Computed values

Formula  Symmetry  Case  Theory  Remark  Result
Ti2MnIr2CuGa2  P-4m2  -  LDA  -  density of states within about 0.2 eV of the Fermi level 0.324 states/eV per atom
NiPdAg3  P2/m  at a pressure of 8 GPa  HSE12  doubtful: the cell isn't fully relaxed  density of states within about 0.2 eV of the Fermi level 0.215 states/eV per atom; spin polarisation near the Fermi level 0.03 %; largest spin moment on one atom 1.019 μB
Al3GaN3As  Cm  at a pressure of 4 GPa  GGA-PBEsol  -  density of states within about 0.2 eV of the Fermi level 0.091 states/eV per atom
NbMoS3Se  P3m1  -  HSE06+D3(BJ)  -  density of states within about 0.2 eV of the Fermi level 0.357 states/eV per atom
RhBaO2  Cmcm  -  mBEEF  -  density of states within about 0.2 eV of the Fermi level 0.444 states/eV per atom
InMn2Ge  I4mm  -  WC  doubtful: the result may owe much to the strain of another method's geometry  density of states within about 0.2 eV of the Fermi level 0.722 states/eV per atom; mean Fermi velocity 3.718 10⁵ m/s; spin polarisation near the Fermi level -19.96 %; largest spin moment on one atom 3.262 μB
Hf2Co  I4/mcm  -  LDA  -  density of states within about 0.2 eV of the Fermi level 1.057 states/eV per atom
PdTe2  P-3m1  -  TM  -  density of states within about 0.2 eV of the Fermi level 0.482 states/eV per atom; mean Fermi velocity 6.489 10⁵ m/s
In2Ru3W  P4/mmm  -  GGA-PBEsol  -  density of states within about 0.2 eV of the Fermi level 0.639 states/eV per atom; shear modulus (Hill average) 74.52 GPa; Young's modulus (Hill average) 200.3 GPa; elastic constant C11 265.7 GPa; elastic constant C12 202.9 GPa; elastic constant C13 178.1 GPa
InAu4Y  Cmmm  -  SOGGA11  -  density of states within about 0.2 eV of the Fermi level 0.357 states/eV per atom
AlAg  Cmcm  fixed AgSn cell  OFR2  -  density of states within about 0.2 eV of the Fermi level 0.387 states/eV per atom; mean Fermi velocity 9.310 10⁵ m/s
Pt2Hf2Sr  I4/mmm  -  MS2  -  density of states within about 0.2 eV of the Fermi level 0.582 states/eV per atom
Fe2Si  P-3m1  -  LDA  -  density of states within about 0.2 eV of the Fermi level 0.692 states/eV per atom; spin polarisation near the Fermi level 31.76 %; largest spin moment on one atom 2.358 μB
Y4Ca  I4/m  -  HSE  -  density of states within about 0.2 eV of the Fermi level 1.566 states/eV per atom
In3MgBa  I-4m2  +1% biaxial strain parallel to (001)  r²SCAN  -  density of states within about 0.2 eV of the Fermi level 0.328 states/eV per atom; energy relative to the unstrained cell 1.470 meV/atom; mean in-plane stress, positive in tension 0.741 GPa
MoPd4  R-3m  fixed Ta4Mo cell  SCAN+rVV10  -  density of states within about 0.2 eV of the Fermi level 0.790 states/eV per atom